First-principles data

At the r2SCAN+rVV10 level, GeBi2SeTe3 (space group R3m) shows a frequency of the lowest Γ-point optical mode (negative values denote imaginary frequencies) of 31.99 1/cm.